Calculations on the reaction [C2H3O2]* + CoCp(CO)2 → [C2H3O2]Co(C5H5)(CO)* + CO (CoCp(CO)2 = dicarbonyl(cyclopentadienyl)cobalt) at a full inhibitor layer of acetic acid (bound by AcOH + OH* → C2H3O2* + H2O; 3.4 per nm²) on a-SiO2 with an OH site density of 4.1 sites/nm² (slab cell with a surface area of 1.45 nm²) with HSE06-D3(BJ)//r²SCAN+rVV10 (remark: not checked against measurements; an unconfirmed saddle; its electronic state is in doubt; one patch of a glass that a learned potential made; the slab has a lower form) yield a transition-state energy relative to the separated reactants of 1.16 eV and an energy barrier with respect to the adsorbed state of 1.82 eV.

Calculations on the reaction [C4H9S]* + HfCl4 → Cl* + [C4H9S]HfCl3* at a full inhibitor layer of butanethiol (bound by BuSH → C4H9S* + ½ H2; 5.7 per nm²), less one molecule per cell, on Ru(0001), with a quarter layer of O in hcp hollows (2×2) (1.76 nm² cell) with optB88-vdW//r²SCAN+rVV10 (remark: not checked against measurements; the reference layer relaxed to a lower form; the top may be a constrained point on the way into the layer) yield a transition-state energy relative to the separated reactants of 1.61 eV.

With optB88-vdW//r²SCAN+rVV10, we obtain for the reaction [C4H9O3P]H* + MoO2Cl2 → [C4H9O3P]MoO2Cl* + HCl at a full inhibitor layer of butylphosphonic acid (bound by BuPO3H2 + OH* → PC4H10O3* + H2O; 1.4 per nm²) on amorphous WO3 with 4.1 OH per nm² (a model of tungsten's native oxide) (1.46 nm² cell) (remark: not checked against measurements; one patch of a glass that a learned potential made) a transition-state energy relative to the separated reactants of -0.23 eV, an energy barrier with respect to the adsorbed state of 0.60 eV, a reaction energy from the separated reactants to the adsorbed products of -0.52 eV and a ΔE_rxn (separated reactants → separated products) of -0.15 eV.

With rev-vdW-DF2//r²SCAN+rVV10, we obtain for the reaction Si-H* + Ru(tmm)(CO)3 → Si-Ru(CO)3(tmm·H)* (Ru(tmm)(CO)3 = tricarbonyl(trimethylenemethane)ruthenium) at a full inhibitor layer of butanethiol (bound by BuSH + NH2* → C4H9S* + NH3; 3.4 per nm²), less one molecule per cell, on Si(100)-(2×1), with one NH2 and one H on each dimer, and every NH2 on the same side of the row (1.18 nm² cell) (remark: not checked against measurements; its electronic state is in doubt) a transition-state energy relative to the separated reactants of 1.16 eV, an energy barrier with respect to the adsorbed state of 1.70 eV and a ΔETS = ETS(with inhibitor) − ETS(without inhibitor), best site on each surface of -0.08 eV.